DFT results

Compound; Space group; System; Functional; Result; observed
cubic boron arsenide; -; gap: HSE06, wavelength: 589, thickness: 500; r²SCAN with independent particles and HSE06's gap, at long wavelengths; "n(0) (IPA) 2.91; static birefringence Δn (IPA) 0.000"; refractive index = 3.04 (zincblende, at 908 nm)
monoclinic ordered InSe₀.₂₅S₀.₇₅; Cc; gap: HSE06, wavelength: 633, thickness: 500; r²SCAN with independent particles and HSE06's gap, at long wavelengths; "n(0) (IPA) 2.86; static birefringence Δn (IPA) 0.392"; -
monoclinic BaLaMoTcO₆; Pc; -; r²SCAN+U with independent particles and r²SCAN+U's gap, at long wavelengths; n(0) (IPA) 2.56; -
ZnAl3ZrN5; R3m; gap: HSE06, wavelength: 589, thickness: 500; r²SCAN with independent particles and HSE06's gap, at long wavelengths; "n(0) (IPA) 2.31; static birefringence Δn (IPA) 0.029"; -